Computed values

Within DD-PBE0 on HSE06 geometries, the point defect Tc_{Si} in alpha-quartz O2Si [#154] (charge +1, spin 1, about C2 symmetry, nucleus: Si with 4 O at 1.59 to 1.66 Å, 3.23 Å from the atom with the most spin, mean of 2 alike) (remark: the isotropic part lacks core polarization) is found to have an isotropic ²⁹Si hyperfine coupling a of -5.10 MHz and an axial ²⁹Si hyperfine coupling b (A∥ = a + 2b) of -0.94 MHz. The Sb_{Si}–Au_{Si} pair in Si-I (charge 0, spin 1, about C3v symmetry, nucleus: Si with 4 Si at 2.35 to 2.37 Å, 3.83 Å from the atom with the most spin, mean of 6 alike) was studied in DD-PBE0 on HSE06 geometries (remark: the ground state is unsure; the isotropic part lacks core polarization), where its isotropic ²⁹Si hyperfine coupling a equals -6.94 MHz and its axial ²⁹Si hyperfine coupling b (A∥ = a + 2b) equals -2.00 MHz. Within r2SCAN on HSE06 geometries, the point defect Os_{Si} in 4H-CSi (4H polytype, charge +1, spin 1/2, on the quasi-cubic site of Si, about Cs symmetry, nucleus: Si with 4 C at 1.87 to 1.91 Å, 3.11 Å from the atom with the most spin, mean of 4 alike) (remark: the isotropic part lacks core polarization) is found to have an isotropic ²⁹Si hyperfine coupling a of -30.9 MHz and an axial ²⁹Si hyperfine coupling b (A∥ = a + 2b) of -4.02 MHz. Within HSE, the V_{O}–Ti_{Hf} pair in zircon-type HfO4Si (charge -2, spin 1, about Cs symmetry, nucleus: Si with 4 O at 1.58 to 1.65 Å, 3.16 Å from the atom with the most spin) (remark: the isotropic part lacks core polarization) is found to have an isotropic ²⁹Si hyperfine coupling a of -5.92 MHz and an axial ²⁹Si hyperfine coupling b (A∥ = a + 2b) of -0.48 MHz. Within DD-PBE0 on HSE06 geometries, an interstitial vanadium atom in zinc-blende GeSi (an ordered alloy, charge +1, spin 2, about Td symmetry, nucleus: Si with 4 Ge at 2.40 Å, 6.06 Å from the atom with the most spin, mean of 12 alike) (remark: the ground state is unsure; a mean over unlike nuclei or directions; the isotropic part lacks core polarization) is found to have an isotropic ²⁹Si hyperfine coupling a of -2.42 MHz and an axial ²⁹Si hyperfine coupling b (A∥ = a + 2b) of -0.16 MHz. The point defect Ag_{i} in β-N4Si3 (charge -2, spin 1/2, about Cs symmetry, nucleus: Si with 4 N at 1.67 to 1.74 Å, 5.55 Å from the atom with the most spin) was studied in r2SCAN on HSE06 geometries (remark: this charge is never the stable one; the isotropic part lacks core polarization), where its isotropic ²⁹Si hyperfine coupling a equals -15.3 MHz and its axial ²⁹Si hyperfine coupling b (A∥ = a + 2b) equals -0.90 MHz. Within PBEsol on HSE06 geometries, the C_{N}–B_{Si} pair in sinoite (N2OSi2) (charge -1, spin 1/2, about C1 symmetry, nucleus: Si with 1 O at 1.64 Å, 2 N at 1.73 to 1.74 Å and 1 C at 1.81 Å, 1.81 Å from the atom with the most spin) (remark: the isotropic part lacks core polarization) is found to have an isotropic ²⁹Si hyperfine coupling a of 33.3 MHz and an axial ²⁹Si hyperfine coupling b (A∥ = a + 2b) of -1.96 MHz.